{"compound": "Ti2TaVN2 (titanium tantalum vanadium nitride)", "space_group": "No. 99", "method": "PBEsol", "volume [Å³/atom]": 12}
{"compound": "Sc-Ru-Ir compound Sc6Ru3Ir2", "space_group": "No. 71", "method": "SevenNet-l3i5 (machine-learned potential)", "shear modulus (Hill average) [GPa]": 36.93, "Young's modulus (Hill average) [GPa]": 100.5, "Poisson's ratio (Hill average)": 0.360, "longitudinal speed of sound in a polycrystal [km/s]": 4.647, "transverse speed of sound in a polycrystal [km/s]": 2.174, "elastic Debye temperature [K]": 275.5}
{"compound": "Ca2Ga2O5 (calcium gallium oxide)", "space_group": "No. 46", "system": "(001)-plane biaxial strain: +2%, cell clamped out of plane", "method": "PBEsol", "energy relative to the unstrained cell [meV/atom]": 9.094, "mean in-plane stress, positive in tension [GPa]": 6.140}
{"compound": "GaAl6Sb4As3", "space_group": "No. 160", "method": "GW (G₀W₀@PBE)", "calculated smallest direct gap [eV]": 1.025}
{"compound": "Mg-Nb-Fe compound MgNbFe2", "space_group": "No. 225", "method": "LDA", "volume [Å³/atom]": 13}
{"compound": "delta-oxovanadium(V) phosphate", "system": "under uniaxial strain of +2% in the [001] direction", "method": "PBEsol", "hole mass (harmonic mean over directions) [m_e]": 4.314, "energy relative to the unstrained cell [meV/atom]": 2.691, "uniaxial stress, positive in tension [GPa]": 3.357}
{"compound": "C5H8BrIN2OS", "space_group": "No. 2", "method": "SCAN0", "calculated smallest direct gap [eV]": 4.357}
{"compound": "Sr2CaRuO6 (strontium calcium ruthenium oxide)", "space_group": "No. 87", "system": "(001)-plane biaxial strain: -2.4%, cell clamped out of plane", "method": "r2SCAN", "mean distance to the nearest neighbour [Å]": 2.055, "shortest distance from Ru to its first shell of neighbours [Å]": 1.875, "longest distance from Ru to its first shell of neighbours [Å]": 1.953}
{"compound": "FrRb2VTe4 (francium rubidium vanadium telluride)", "space_group": "No. 121", "system": "keeping the FrRb2TaTe4 lattice", "method": "SOGGA11", "hole mass (harmonic mean over directions) [m_e]": 1.997}
{"compound": "H2ZnF4", "space_group": "No. 12", "method": "SCAN0", "calculated band gap [eV]": 8.1}
{"compound": "RuCuP (ruthenium copper phosphide)", "space_group": "No. 216", "system": "keeping the RuPtP lattice", "method": "r2SCAN", "density of states within about 0.2 eV of the Fermi level [states/eV per atom]": 0.528, "mean Fermi velocity [10⁵ m/s]": 5.994, "shear modulus (Hill average) [GPa]": 53.21, "Young's modulus (Hill average) [GPa]": 141.7, "elastic constant C11 [GPa]": 208.9, "elastic constant C12 [GPa]": 106.2}
{"compound": "CsYbO2 (cesium ytterbium oxide)", "space_group": "No. 166", "method": "r2SCAN", "volume [Å³/atom]": 18}